Computed values

Th2Si(P2O7)3 in P21/m / PBE0 / calculated bandgap energy 7.92 eV
Y10Ge6C in P-31m / r2SCAN meta-GGA / calculated bandgap energy 0.00 eV
MgAs2O6 in P-31m / HSE06 hybrid DFT / calculated bandgap energy 5.29 eV
CaAl2P2 in P63/mmc / DD-r²SCANH / calculated bandgap energy 1.01 eV